DFT results

Compound & Space group & System & Method & Remark & Result \\
\hline
FePtSc$_{2}$ & Fm-3m, #225 & nickel on the iron site ($\mathrm{Ni_{Fe}}$), 1/8 substitution & BLYP & doubtful: it includes the strain energy of another functional's geometry & energy of substitution -0.94 eV \\
WPd12 & Im-3 & neutral C interstitial, 26-atom cell, W-rich & MACE-MPA-0 (machine-learned potential) & - & E$_{f}$ 0.99 eV \\
O$_{8}$Rb$_{2}$Se$_{2}$Sr & R-3m, #166 & - & PBEsol & doubtful & directionally averaged hole effective mass (harmonic mean) 4.198 m_e \\
AuV$_{8}$(110) surface & I4/mmm, #139 & 6.3 Å slab & r²SCAN & - & mean nearest-neighbor separation 2.542 angstrom; separation of the film's two opposite outermost atomic planes 4.441 angstrom; min. internuclear distance 2.506 angstrom \\
AgGaMg$_{2}$S$_{2}$Se$_{2}$ & Fmm2, #42 & - & LDA (VWN) & doubtful: it includes the strain energy of another functional's geometry & Mg$_{2}$AgGaS$_{4}$–Mg$_{2}$AgGaSe$_{4}$ mixing energy (I-42m endmembers as reference) 5.169 meV per atom \\
Ge$_{3}$InLa$_{2}$Pd$_{4}$ & P-4m2, #115 & neutral oxygen interstitial ($\mathrm{O_{i}}$), 30-atom supercell, elemental reference states & HSE06 & doubtful: it includes the strain energy of another functional's geometry & E$_{f}$ -2.34 eV \\
AgFeO$_{2}$ & - & (001)-oriented film, thickness: approx. 10 Å, indexing: ordered cell, substitution: Na for outermost Ag & optPBE-vdW & - & WF 3.43 eV \\
L12 TiPt3 & Pm-3m & Sc substituting for Pt, 16.7% Sc & HSE12s & - & mean density of states in a window of roughly ±0.4 eV centred on E$_{F}$ 0.639 states/eV per atom \\
Pt$_{3}$Si$_{3}$Ti$_{2}$Zr(11-20) surface & P3m1, #156 & 8.4 Å slab & TM & - & electron affinity χ 3.93 eV \\
Hf3S2SeTe3 & R3 & sheet, 2 layers & r2SCAN+D3(BJ) & - & mean nearest-neighbor separation 2.667 angstrom; thickness excluding van der Waals radii 9.775 angstrom; mean interlayer spacing ⟨d⟩ 6.452 angstrom \\
InAlGa2P3Sb & Pm & - & r2SCAN+D3(BJ) & doubtful: it includes the strain energy of another functional's geometry & InGa$_{3}$P$_{3}$Sb–InAl$_{3}$P$_{3}$Sb mixing energy (Pm endmembers as reference) -14.65 meV per atom \\
Ca$_{2}$CuP$_{3}$Pt$_{7}$ & I-4m2, #119 & - & SOGGA & - & mean density of states in a window of roughly ±0.4 eV centred on E$_{F}$ 0.451 states/eV per atom \\
As$_{2}$La$_{6}$P$_{3}$Se & P-1, #2 & silicon on the arsenic site ($\mathrm{Si_{As}}$), 1/6 substitution & HSE06 & - & mean density of states in a window of roughly ±0.4 eV centred on E$_{F}$ 0.153 states/eV per atom \\
AlCu$_{3}$Ti$_{2}$ & P6$_{3}$/mmc, #194 & - & WC & - & mean density of states in a window of roughly ±0.4 eV centred on E$_{F}$ 0.864 states/eV per atom; electron spin polarization in an energy window around E$_{F}$ 22.18 %; maximum site-projected spin moment 1.145 Bohr magnetons \\
HfNiP(010) surface & Pnma, #62 & 5.5 Å slab & r²SCAN & - & γ$_{surf}$ 2.18 J m⁻² \\
AgPd$_{5}$ & - & (010)-oriented film, approximately 12 Å thick & HSE06 & - & WF 5.06 eV \\